formula, theory, bulk modulus [GPa]
cubic perovskite rubidium triiodoplumbate, PET-OMat-S (machine-learned potential), 15